Calculated properties

LAK ΔSCF on r²SCAN geometries run on amorphous In2O3, O atom (neighbours In at 2.05 Å (which has 5 O), In at 2.07 Å (5 O), In at 2.09 Å (6 O)), quenched structure 6, no defects (remark: not checked against measurements; a learned potential made the glass) finished: ΔBE(O 1s) relative to the O mean in the defect-free film = -0.41 eV